DFT results

Q: What does r2SCAN meta-GGA give for an O atom (of a hydroxyl; neighbours Zn at 2.04 Å (which has 4 O), In at 2.10 Å (4 O); H at 0.992 Å; 0.99 Å from the defect) at interstitial H (charge -1; as a hydroxyl; nearest metals Zn at 2.6 Å, Ga at 2.7 Å, In at 2.7 Å, Zn at 2.8 Å and Ga at 2.8 Å) in amorphous-phase InGaZnO4 (remark: not checked against measurements; a learned potential made the glass; metals trap two of the electrons, and in HSE06 such forms are almost never as stable as charge +1; without the cell's charged background, about 0.2 eV higher per unit of positive charge; with the core hole its sign may differ)?
A: The initial-state O 1s core-level binding energy shift relative to the O average in the defect-free film is 0.45 eV and the O 1s binding energy shift without final-state effects, relative to the same atom in the absence of the defect is 0.08 eV.